Computed values

| Crystal | System | Functional | Remark | Shortest O-Zr bond distance [Å] | Maximum O–Zr bond length [Å] | Surface–adsorbate O–Al bond length [Å] |
|---|---|---|---|---|---|---|
| ZrO2(001) (monoclinic, hydroxylated, bridging OH at 7.5 nm⁻²) | surface O atom (bonded to 2 Zr, and to Al of the adsorbate; 0.7 Å below the adsorbate-free surface's top heavy atom) beside the adsorbed product of the step O-H* + AlMe2(OiPr) → O-AlMe(OiPr)* + CH4, surface concentration Γ = 0.93 nm⁻² | r2SCAN+rVV10 | the product may have lower forms | 2.06 | 2.18 | 1.83 |